## RhCo5Hf6 [C2/m]
r2SCAN meta-GGA results
volume per atom: 16 Å³ per atom

## MnPt12Cu3 [P4/mmm]
r2SCAN meta-GGA results
volume per atom: 15 Å³ per atom

## Al5CuZr [P4/mmm]
r2SCAN meta-GGA results
volume per atom: 17 Å³ per atom

## NdLaCs2Se4 [P2/m]
r²SCAN+rVV10 results
volume per atom: 35 Å³ per atom

## CeLiOSe [P4/nmm]
r2SCAN meta-GGA results
volume per atom: 19 Å³ per atom

## WNb2Se2S4 [Cm]
r²SCAN+rVV10 results
volume per atom: 20 Å³ per atom

## GaAg2Mg [P4/mmm]
r2SCAN meta-GGA results
volume per atom: 17 Å³ per atom

## Ni4ZnO6 [Cmcm]
r²SCAN+U results
volume per atom: 9 Å³ per atom

## CsTl2TaO4 [Imm2]
r2SCAN meta-GGA results
volume per atom: 24 Å³ per atom

## Y5O4(SeO3)2Cl3 [C2/m]
r2SCAN meta-GGA results
volume per atom: 16 Å³ per atom

## InCo2CrC [P4/mmm]
r2SCAN meta-GGA results
volume per atom: 12 Å³ per atom

## CaAc2VO6 [P21/c]
r²SCAN+U results
volume per atom: 14 Å³ per atom

## Co3Li2F8 [C2/m]
r²SCAN+U results
volume per atom: 12 Å³ per atom

## CaNaK2Br5 [Cmc21]
r²SCAN+rVV10 results
volume per atom: 32 Å³ per atom

## VAg3F8 [C222]
r2SCAN meta-GGA results
volume per atom: 18 Å³ per atom

## Ag4SBr2 [P21/m]
r²SCAN+rVV10 results
volume per atom: 24 Å³ per atom

## Ni21Zr8 [P-1]
r2SCAN meta-GGA results
volume per atom: 13 Å³ per atom

## Ga4NiNd [Cmcm]
r2SCAN meta-GGA results
volume per atom: 18 Å³ per atom

## CoMg4Y [Pmma]
r2SCAN meta-GGA results
volume per atom: 22 Å³ per atom

## Co5Fe5V2Y [Imm2]
r2SCAN meta-GGA results
volume per atom: 13 Å³ per atom

## Ni5HfAs [P4/mmm]
r2SCAN meta-GGA results
volume per atom: 13 Å³ per atom

## Pd2AcLiGe [I-4m2]
r2SCAN meta-GGA results
volume per atom: 20 Å³ per atom

## Sn12Ni4La [Im-3]
r2SCAN meta-GGA results
volume per atom: 23 Å³ per atom

## V3TiNa3O8 [C2/m]
r²SCAN+U results
volume per atom: 11 Å³ per atom